Compound	Symmetry	Method	Real part of the dielectric function at 633 nm	Optical dielectric constant (imaginary part, 633 nm)
cubic PdAgZnGa	No. 216	r²SCAN	-8.2	4.0
La2Rh3PtSn4	P-4m2	r²SCAN	-0.15	12
ScHfZr2P4	P2/m	r²SCAN	1.7	8.1
tetragonal LaPd4Al8	No. 139	r²SCAN	-2.9	20
tetragonal ThPd6Hg	No. 123	r²SCAN	12	17
tetragonal HfNbPd	No. 129	r²SCAN	-0.26	21
orthorhombic LaBi5	No. 65	r2SCAN+rVV10	-16	26
orthorhombic Ti3Nb2Ir	No. 65	r²SCAN	1.5	28